Crystal; Space group; Case; Method; Remark; Result; experimental value
GaAgS2; Pmn21, no. 31; (100) surface plane, t_film = 7.8 Å; r2SCAN+D3(BJ); -; VBM depth below vacuum 5.90 eV; -
ordered Fe3Al0.5In1.5Si3; P1, no. 1; -; PBE0; -; theoretical band gap 1.52 eV; -
ScYN2; I41/amd, no. 141; (001) surface plane, t_film = 13.9 Å; rev-vdW-DF2; doubtful: it includes the strain energy of another functional's geometry; specific surface energy 1.29 J m⁻²; -
Ni2RhBa2; R-3m, no. 166; -; HSE06; -; theoretical band gap 0.00 eV; -
MnGeN2; Pna21; -; r2SCAN+rVV10; -; highest spin magnetic moment among all atomic sites 4.043 Bohr magnetons; ordered moment 3.5 μB (for Mn, 298 K)
MgAu4CuAl2; R-3m; (10-10) surface, 6.4 Å film; HSE06; doubtful: the cells may differ in a second way, such as a distortion that only some of them made, so their differences needn't come from the stated change; E_vac − EF 4.44 eV; -
WTi2VC4; R3m; -; SOGGA; -; D(E) averaged from about 0.2 eV below to about 0.2 eV above EF 0.424 states/eV per atom; -
ordered Ga0.8Al0.2P0.6Sb0.4; Cm, no. 8; (010) surface plane, t_film = 8.1 Å; PBEsol; -; specific surface energy 0.67 J m⁻²; -